Simulation summary

compound	space group	case	functional	remark	result
cubic YbHg(110) slab	No. 221	10.4-Å-thick slab	HSE06	doubtful	electronic density of states near the Fermi level (within about 0.2 eV) 0.673 states/eV per atom
rhombohedral AuCrTe2(11-20) slab	No. 166	7.9-Å-thick slab	r²SCAN	-	electronic density of states near the Fermi level (within about 0.2 eV) 0.117 states/eV per atom; spin polarization ratio near the Fermi energy 57.28 %; highest spin moment of any atom 3.522 Bohr magnetons
tetragonal Ir3CuZn4(100) slab	No. 139	6.3-Å-thick slab	r2SCAN+SOC	doubtful	electronic density of states near the Fermi level (within about 0.2 eV) 0.517 states/eV per atom
hexagonal CaMg6Y2(11-20) slab	No. 191	13.5-Å-thick slab	optB88-vdW	-	electronic density of states near the Fermi level (within about 0.2 eV) 1.054 states/eV per atom
tetragonal Fe5WSi4	No. 123	-	r²SCAN	-	electronic density of states near the Fermi level (within about 0.2 eV) 0.252 states/eV per atom
tetragonal Pt4Ni3Ga(100) slab	No. 139	5.8-Å-thick slab	HSE06	doubtful: the cells may be in different spin or electronic states, so their differences needn't come from the stated change	electronic density of states near the Fermi level (within about 0.2 eV) 0.309 states/eV per atom; spin polarization ratio near the Fermi energy -27.00 %; highest spin moment of any atom 1.459 Bohr magnetons
MgIn3Sn2	-	film, in (010) orientation,, thickness ≈ 14 Å, indices referred to the ordered cell, Sb substituted for the outermost Sn	LDA	doubtful	electronic density of states near the Fermi level (within about 0.2 eV) 0.392 states/eV per atom
monoclinic PdNi2Sn4	No. 12	-	r2SCAN+rVV10	-	electronic density of states near the Fermi level (within about 0.2 eV) 0.355 states/eV per atom
Mn6Ge2P	P-62m	(10-10) surface, 21.9 Å film	r2SCAN+rVV10	-	electronic density of states near the Fermi level (within about 0.2 eV) 0.312 states/eV per atom; spin polarization ratio near the Fermi energy -23.53 %; highest spin moment of any atom 3.747 Bohr magnetons
cubic Sc2IrAg	No. 225	-	PBEsol	-	electronic density of states near the Fermi level (within about 0.2 eV) 0.596 states/eV per atom; mean carrier speed at the Fermi energy 4.789 10⁵ m/s
trigonal AgCuAl4(11-20) slab	No. 156	5.7-Å-thick slab	r2SCAN+rVV10	doubtful: the cells may differ in a second way, such as a distortion that only some of them made, so their differences needn't come from the stated change	electronic density of states near the Fermi level (within about 0.2 eV) 0.323 states/eV per atom
orthorhombic Hf3SiN(110) slab	No. 63	6.4-Å-thick slab	r2SCAN+SOC	-	electronic density of states near the Fermi level (within about 0.2 eV) 0.659 states/eV per atom
orthorhombic Pd3CuZn(110) slab	No. 63	7.9-Å-thick slab	r²SCAN	doubtful	electronic density of states near the Fermi level (within about 0.2 eV) 0.397 states/eV per atom
hexagonal Mg3Y3RhPd2(10-10) slab	No. 189	19.0-Å-thick slab	r²SCAN	-	electronic density of states near the Fermi level (within about 0.2 eV) 0.697 states/eV per atom
tetragonal Ti2Mo2Rh(110) slab	No. 139	4.4-Å-thick slab	PBEsol	-	electronic density of states near the Fermi level (within about 0.2 eV) 1.329 states/eV per atom
D022 NbAl3	I4/mmm	(100) surface, 3.8 Å film	PBEsol	-	electronic density of states near the Fermi level (within about 0.2 eV) 0.980 states/eV per atom
tetragonal Ta2AuAl(110) slab	No. 99	4.0-Å-thick slab	HSEsol	-	electronic density of states near the Fermi level (within about 0.2 eV) 0.672 states/eV per atom
monoclinic V5Al2(001) slab	No. 12	6.6-Å-thick slab	r2SCAN-L	-	electronic density of states near the Fermi level (within about 0.2 eV) 1.248 states/eV per atom
Ni3Cu2Ga	Cmmm	(100) surface, 5.5 Å film	HSE06	doubtful	electronic density of states near the Fermi level (within about 0.2 eV) 0.373 states/eV per atom
cubic MoCr	No. 221	-	MS-PBEl	-	electronic density of states near the Fermi level (within about 0.2 eV) 0.490 states/eV per atom; mean carrier speed at the Fermi energy 5.371 10⁵ m/s
trigonal Y3AsS2(11-20) slab	No. 164	5.9-Å-thick slab	r2SCAN+SOC	-	electronic density of states near the Fermi level (within about 0.2 eV) 0.335 states/eV per atom
tetragonal YbNi4As2(001) slab	No. 136	7.4-Å-thick slab	r2SCAN+rVV10	-	electronic density of states near the Fermi level (within about 0.2 eV) 1.371 states/eV per atom
tetragonal TiTa	No. 123	-	WC	-	electronic density of states near the Fermi level (within about 0.2 eV) 1.767 states/eV per atom
Ta2NbP3	-	film, in (10-10) orientation,, film thickness ca. 10 Å, Miller–Bravais indices {11-20} in the hexagonal parent, W substitution at the outermost Ta positions	optB88-vdW	-	electronic density of states near the Fermi level (within about 0.2 eV) 0.613 states/eV per atom
cubic TiCo2Ge(110) slab	No. 225	4.1-Å-thick slab	r²SCAN	doubtful	electronic density of states near the Fermi level (within about 0.2 eV) 0.707 states/eV per atom; spin polarization ratio near the Fermi energy -11.41 %; highest spin moment of any atom 1.018 Bohr magnetons
orthorhombic Pd4Te(010) slab	No. 43	9.9-Å-thick slab	PBEsol	-	electronic density of states near the Fermi level (within about 0.2 eV) 0.882 states/eV per atom
hexagonal Mg3Y2Cu(10-10) slab	No. 194	15.2-Å-thick slab	PBEsol	-	electronic density of states near the Fermi level (within about 0.2 eV) 1.037 states/eV per atom
tetragonal CoPtCu2(100) slab	No. 119	7.4-Å-thick slab	PBEsol	-	electronic density of states near the Fermi level (within about 0.2 eV) 1.011 states/eV per atom; spin polarization ratio near the Fermi energy -66.16 %; highest spin moment of any atom 1.892 Bohr magnetons
tetragonal TiNb2Cu	No. 99	-	LDA	-	electronic density of states near the Fermi level (within about 0.2 eV) 0.975 states/eV per atom; mean carrier speed at the Fermi energy 3.289 10⁵ m/s
orthorhombic Y2CuTe(110) slab	No. 63	7.9-Å-thick slab	HSE06	-	electronic density of states near the Fermi level (within about 0.2 eV) 0.766 states/eV per atom
tetragonal WRhPt(100) slab	No. 107	5.5-Å-thick slab	r²SCAN	-	electronic density of states near the Fermi level (within about 0.2 eV) 1.109 states/eV per atom
monoclinic TiSnSe4	No. 12	free-standing 2D crystal, 2L	vdW-DF-C09	-	electronic density of states near the Fermi level (within about 0.2 eV) 0.256 states/eV per atom